formula  symmetry  system  functional  remark  surface formation energy [J m⁻²]
YPtPdIn  F-43m  (110) surface, 4.7 Å film  PBEsol  -  1.08
In2Ti2O7  #12  (110) face, 10.4 Å film  PBEsol  -  1.00
BaYb2NiO5  #71  (100) face, 3.7 Å film  r²SCAN  doubtful: the cell isn't fully relaxed  1.28
LaTaGe  P4/nmm  (100) surface, 10.1 Å film  r²SCAN  -  1.56
Cu2SiO3  #36  (110) face, 14.0 Å film  GAM  doubtful: it includes the strain energy of another functional's geometry  0.40
Ir4Ni  #87  (100) face, 6.0 Å film  vdW-DF-cx  doubtful: it includes the strain energy of another functional's geometry  3.78
K2YO6I  #225  (110) face, 8.7 Å film  HSE06  -  1.23
YSc4  #139  (110) face, 9.3 Å film  r2SCAN+SOC  -  1.14
RbK2OsO4  #119  (100) face, 6.3 Å film  r2SCAN+rVV10  doubtful: the reference from which the result counts may be unsound  0.57
Ba2TaS2Se2  #139  (100) face, 4.8 Å film  PBEsol  -  0.52
MgTi  #129  (101) face, 16.4 Å film  SCAN+rVV10  doubtful: it includes the strain energy of another functional's geometry  1.56
Hf4AlP  #97  (100) face, 6.5 Å film  HISS  doubtful: it includes the strain energy of another functional's geometry  2.62